Calculated properties

BaAl4 (I4/mmm); r2SCAN; shear modulus: 37 GPa; Young's modulus: 91 GPa
RbLuHfO4 (Pnma); HSEsol; theoretical least direct gap: 5.48 eV; density: 8.45 g/cm³
silver orthovanadate (Ag3VO4) (I-42m); r2SCAN+rVV10; density: 6.11 g/cm³; energy above competing phases: 46 meV/atom; cohesive energy: 4.46 eV/atom
ReNiP (Pnma); r2SCAN; density: 12.84 g/cm³; energy above competing phases: 141 meV/atom; cohesive energy: 5.47 eV/atom; states at Fermi level: 0.35 per eV per atom
LaPtBN (P4/nmm); PBE; net moment: 0.00 μB/atom
ZrMnP (P-62m); r2SCAN; theoretical band gap: 0.00 eV
SnTaS3 (Pnma); r2SCAN+rVV10; density: 6.09 g/cm³; cohesive energy: 5.08 eV/atom; states at Fermi level: 0.375 per eV per atom
RbLuZnSe3 (Cmcm); r2SCAN; net moment: 0.00 μB/atom
Tl3PbF5 (P4/nmm); an optimally tuned hybrid with spin-orbit coupling; theoretical band gap: 4.95 eV
sodium iron trifluoride (NaFeF3) (Cmcm); HSE06 (remark: from a coarse k-mesh); mean altermagnetic splitting in HSE06: 0.000 eV
FePd2Pt (P4/mmm); r2SCAN; net moment: 1.15 μB/atom
ZrVSi (P4/nmm); r2SCAN; net moment: 0.00 μB/atom
Sr2FeSnO5 (Ima2); r2SCAN+U; volume: 14.5 Å³/atom
LuCuSi (P-6m2); r2SCAN; energy of formation: -0.66 eV/atom
NaCa7 (Im-3m); r2SCAN; net moment: 0.00 μB/atom
Sc2Co2In (P4/mbm); r2SCAN; bulk modulus: 91 GPa
BaGa2SnSe6 (P1); GW (G₀W₀@r2SCAN); theoretical band gap: 2.88 eV; vs lab value: BaGa2SnSe6 (trigonal, R3): band gap = 1.95 eV
BaNiF2 (Fm-3m), no spin; PBE; density: 5.83 g/cm³; cohesive energy: 3.89 eV/atom; states at Fermi level: 2.18 per eV per atom
CuS2Cl6 (P-1); r2SCAN+rVV10; largest atomic moment: 0.45 μB; magnetisation: 0.00 T; lead of parallel spins over the best other order: -10 meV per magnetic atom
LiFeF4 (Immm); r2SCAN+U; largest atomic moment: 4.06 μB; magnetisation: 0.00 T; lead of parallel spins over the best other order: -2 meV per magnetic atom
SrFe2P4 (I4/mmm); r2SCAN; net moment: 0.00 μB/atom
Li5Nd4C (I4mm); r2SCAN+rVV10; density: 4.06 g/cm³; states at Fermi level: 0.637 per eV per atom
yttrium tantalate (YTaO4) (I4_1/amd); PBE; net moment: 0.00 μB/atom
Li2MnOSe (P4/mbm); r2SCAN; energy of formation: -1.62 eV/atom